Computed values

Q: What does transition-state theory on HSE06-D3(BJ)//r2SCAN+rVV10 give for the reaction O-AlEt2* + H2 → O-AlHEt* + C2H6 (co-reactant's ligand exchange; following O-H* + AlEt3 → O-AlEt2* + C2H6; the grafted Al is bonded to one O and one OH of the surface) on α-cristobalite SiO₂(101) slab with 4.9 single Si–OH groups per square nanometer of surface (1.63 nm² cell) (remark: r2SCAN+rVV10 missed its lab check on barriers)?
A: The log10 of the number of barrier crossings per second per free site from the gas at 1 Torr and 100 °C is -15.8, the log10 of the number of barrier crossings per second per free site from the gas at 1 Torr and 200 °C is -11.3, the log10 of the number of barrier crossings per second per free site from the gas at 1 Torr and 300 °C is -8.5 and the log10 of the number of barrier crossings per second per free site from the gas at 1 Torr and 400 °C is -6.4.